Simulation summary

Calculations on Ti in solid solution in iridium monosilicide (IrSi) [Pnma, orthorhombic] (chemical-potential range limited by precipitation of the pure elements or by vacancies forming spontaneously, without other compounds as competing phases) with optB86b-vdW on r2SCAN geometries (remark: the same calculation in r2SCAN missed its lab check; this route is in doubt) yield an equilibrium Ea for Ir-vacancy-assisted diffusion from the ground-state site, Ir-rich of 5.20 eV and an equilibrium activation energy Q for diffusion via Ir vacancies in the Si-rich limit, measured from its lowest-energy site of 3.10 eV.

With HSE, we obtain for Ca on Hf's site next to a vacancy of O in monoclinic HfO2 [P21/c] (in its lowest form at each charge) (remark: the supercell may bias an open shell's anisotropy; its two charges lie on unlike sites or axes; not checked against measurements) a (-1/-2) charge transition level above the VBM at -1.5% hydrostatic volume change of 4.962 eV, a (-1/-2) charge transition level above the VBM at +1.5% hydrostatic volume change of 4.933 eV, an ε(-1/-2) − E_VBM at -2% biaxial (001) strain of 5.147 eV, an ε(-1/-2) − E_VBM at +2% biaxial (001) strain of 4.802 eV, a thermodynamic transition level ε(-1/-2) relative to the valence band maximum, uniaxial stress along [100] giving -1% strain of 4.975 eV and a thermodynamic transition level ε(-1/-2) relative to the valence band maximum, uniaxial stress along [100] giving +1% strain of 4.910 eV.

Calculations on a vacancy of N next to interstitial H in beta-Si3N4 [P63/m] (on the N site with 3 Si neighbours at a mean 1.73 Å, net spin 0 μB at charge 0 and 1 μB at charge -1, in a metastable form at charge -1) with r²SCAN (remark: one charge is never the lowest (negative U); this method missed its lab check) yield an ε(0/1-) − Ev of 4.15 eV and an Ec − ε(0/1-) of 0.84 eV.

With HSE, we obtain for Pt adsorbed on free-standing single-layer GaS (remark: such sites, shapes and spins missed their lab check) a total spin magnetization for charge state -2 of 0.0 Bohr magnetons, a nearest-neighbor Pt–S distance in charge state -2 of 2.27 Å, a height of the Pt atom above the outermost atomic plane (q = -2) of 0.27 Å and a net atomic charge of Pt from Bader analysis, charge state -2 of -0.30 e.